Computed values

r2SCAN+rVV10 predicts that IrCrTe4 (space group C2/m, #12) has a work function W of the 2D sheet of 5.23 eV, a monolayer total magnetic moment of 2.87 μB per formula unit, a vertical distance between the top and bottom atoms of a layer of 3.29 Å, a bulk layer spacing d of 5.75 Å and a shortest interlayer contact distance d_min of 3.56 Å.

r2SCAN predicts that the (10-11) surface plane of MoMgN2 (space group P6_3/mmc, #194) (a half layer of Mg termination above Mo) has a work function Φ of 3.87 eV.

HSE06 gives vanadium interstitial migration in ordered crystalline IGZO (space group P2/m, #10) (charge state +2, unpaired electrons: 3) (remark: In r2SCAN a form with the displaced host atom further from the guest, or the host further rearranged, lies up to 0.3 eV below the lowest compact form; At the lowest form or the saddle a carrier is only weakly bound, and spreads over much of the supercell) an E_mig along [0 1 0] of 0.99 eV.

r2SCAN gives the (011) surface of Pr3Mn4Sn4 (space group Immm) (ending in Pr over Mn and Sn) a mean in-plane tensile surface stress of 0.3 N/m.